DFT results

DFT (r2SCAN) gives W3Sn [Pm-3n] a Poisson's ratio (Hill) of 0.298, an isotropic aggregate V_P of 5.026 km s⁻¹, a shear sound speed (polycrystalline) of 2.694 km s⁻¹ and a Debye temperature (elastic) of 350.5 K. BEEF-vdW gives Mn2NiGe [P4/mmm] (remark: doubtful: it includes the strain energy of another functional's geometry) a ΔH_f of -0.12 eV/atom. PBEsol+DMFT predicts that Ti3S4Te2 [P3m1] (fixed Hf3S4Te2 cell) has a largest long-lived d-shell local moment in the paramagnetic state of 0.057 Bohr magnetons and an instantaneous d-shell moment (maximum over sites) of 1.484 Bohr magnetons. BEEF-vdW gives Ta7Ni [I4/mmm] (on the lattice of V7Ni) a power reflection coefficient at 589 nm of 71.83 %, a refractive index at 589 nm of 3.609, an Im(ñ) at 589 nm of 5.478, a refractive index at 193 nm of 2.316 and an Im(ñ) at 193 nm of 2.805.